Calculated properties

According to BLYP, a neutral Zn vacancy (site 4 of 5) in MgZn5O6 (Cm) (24-atom cell) has a net μ_spin per cell of 2 μB and a highest spin moment of any atom of 0.413 μB.
At the vdW-DF-cx level, a sheet of MoSeTe (P-3m1) (2 layers) shows a conduction band minimum below the vacuum level of 3.56 eV.
According to vdW-DF, PtMo3Te5Se3 (Pm) (remark: doubtful: it includes the strain energy of another functional's geometry) has an excess enthalpy over a mechanical mixture of Pmm2 PtMo3Te8 and Pmm2 PtMo3Se8 of 5.931 meV per atom.
At the DFT (PBE) level, a silicon substitutional on aluminum (Si_Al) (site 1 of 3) in ordered Ga0.5Al1.5O3 (R3) (16.7% Si) shows an a of 4.900 angstrom, a unit cell dimension c of 13.32 angstrom, a doped-site bond distance d_avg, averaged over the 6 nearest neighbours of 1.834 angstrom and a change in average atomic volume of 1.731 %.
According to DFT (PBE), YInAl6O12 (yttrium indium aluminum oxide) (P1) has a mean nearest-neighbour (NN) distance of yttrium for a coordination number of 6 of 2.225 angstrom.
At the DFT (PBEsol) level, Cs2Mg2Br3I3 (Pm) shows a mean nearest-neighbour (NN) distance of bromine for a coordination number of 2 of 2.644 angstrom.
At the PBE+D3(BJ) level, a neutral vacancy on the oxygen sublattice (V_O) in AuCuO (gold copper oxide) (Cmme) (24-atom cell, from the pure elements) shows a ΔEf of 0.56 eV.
At the MACE-MPA-0 (machine-learned potential) level, CuNi3 (Pm-3m) shows a mixing energy relative to Ni and Cu in the Fm-3m structure of 43.57 meV per atom.
In experiments on YNbO4 (C2/c), the optical gap is 4.3 eV (luminescence excitation spectrum). According to r2SCAN meta-GGA, YNbO4 (P2/c) has a calculated direct gap Eg,dir of 4.173 eV.
According to DFT-LDA, L12 PdNi3 has a DOS near EF (about ±0.2 eV) of 1.806 states/eV per atom, a Fermi velocity averaged over the Fermi surface of 2.427 10⁵ m/s, a spin polarisation near the Fermi level of -76.53 % and a highest spin moment of any atom of 0.697 μB.
At the DFT (PBEsol) level, intermetallic RuCuAl4 (I422) shows a volume of 15.1 Å^3/atom.
According to PBE+D3(BJ), a 2D form of Mo3SeS5 (Cm) (1 layer) (remark: doubtful) has a VBM depth below vacuum of 5.64 eV.
At the PBE+D3(BJ) level, a sheet of MgCdI4 (C2/m) (4 layers) shows a VBM depth below vacuum of 6.23 eV.
Measurements on SiO2 (hexagonal, P3121) find a band gap of 8.9 eV (direct). At the PBE0@PBE level, alpha-cristobalite silica (P4_12_12) shows a calculated widest band gap in the vicinity of the Fermi level of 8.030 eV and a calculated energy gap between occupied and unoccupied states of 8.030 eV.
According to DFT (PBE), a 2D form of Cu4SO3 has an electron work function of 4.92 eV.
According to DFT-LDA, a gallium substitutional on mercury (Ga_Hg) in KHgAs (potassium mercury arsenide) (P6_3/mmc) (1 in 8) has a calculated energy gap between occupied and unoccupied states of 0.000 eV.
According to DFT (PBE), CoIrGeSi (P2_1) (remark: doubtful) has a DOS near EF (about ±0.2 eV) of 0.258 states/eV per atom.
At the PBE+D3(BJ) level, PbSn3O4 (Amm2) shows a calculated direct gap Eg,dir of 1.563 eV.
According to DFT (PBEsol), intermetallic Pt2Al3 (P-3m1) has a volume of 15.9 Å^3/atom.
According to DFT (PBE), Au substituting for Ni in Co3NiSi4 (R3) (1 in 4) has a DOS near EF (about ±0.4 eV) of 0.381 states/eV per atom.
At the DFT (PBE) level, a carbon substitutional on boron (C_B) in FeCoB (iron cobalt boride) (Fmmm) (12.5% C) shows a DOS near EF (about ±0.4 eV) of 0.868 states/eV per atom, a spin polarisation near the Fermi level of -34.53 %, a net μ_spin per cell of 23.81 μB and a highest spin moment of any atom of 1.992 μB.
According to MACE-MPA-0+D3(BJ) (machine-learned potential), a silicon substitutional on gallium (Si_Ga) (site 2 of 2) in ScGaAlN3 (scandium gallium aluminum nitride) (P3m1) (1 in 6) has a substitution energy of -1.25 eV.
According to GFN1-xTB (tight binding), a phosphorus substitutional on sulfur (P_S) (site 2 of 4) in NbW2SnS8 (niobium tungsten tin sulfide) (P-6m2) (1 in 24) (remark: doubtful: it relaxed to a cell whose proportions differ from the given one's by over 8%) has a DOS near EF (about ±0.4 eV) of 0.357 states/eV per atom.
At the DFT (PBE) level, a neutral vacancy on the zinc sublattice (V_Zn) in ordered Mg0.25Zn0.75O (P-43m) (32-atom cell, from the pure elements) shows a ΔEf of 5.53 eV.
According to vdW-DF2, the (11-20) surface plane of CdMnTe2 (cadmium manganese telluride) (R3m) (9.2 Å film) (remark: not the ground state) has a VBM depth below vacuum of 4.82 eV.
According to HSE06@PBE, the (11-20) surface plane of ordered In0.5Ga0.25Al0.25N (P3m1) (5.1 Å film) has a VBM depth below vacuum of 6.01 eV.
At the AM05 level, a bromine substitutional on sulfur (Br_S) (site 3 of 3) in ordered VS1.5Se0.5 (P3m1) (1 in 12) shows a DOS near EF (about ±0.4 eV) of 0.612 states/eV per atom, a spin polarisation near the Fermi level of -5.30 %, a net μ_spin per cell of 2.979 μB and a highest spin moment of any atom of 0.551 μB.
According to PET-OMat-S (machine-learned potential), the (0001) surface of Al2S3 (R-3c) (8.2 Å film) has a surface energy of 0.01 J/m2.
According to DFT (PBEsol), ordered Sc0.6In0.4N (C2/m) (remark: doubtful) has a hole eff. mass (directional harmonic avg.) of 0.508 mₑ.
According to DFT (PBEsol), the (010) surface plane of SrSiN2 (P2_1/c) (7.3 Å film) has a surface energy of 1.62 J/m2.
At the DFT-LDA level, a cadmium substitutional on aluminum (Cd_Al) in ordered In0.5GaAl0.5O3 (R3) (1 in 4) (remark: doubtful: it includes the strain energy of another functional's geometry) shows a substitution energy of 7.43 eV.
According to LAK, a neutral vacancy on the indium sublattice (V_In) (4-fold site) in AlIn2NSb2 (P3m1) (24-atom cell) has a DOS near EF (about ±0.4 eV) of 0.257 states/eV per atom.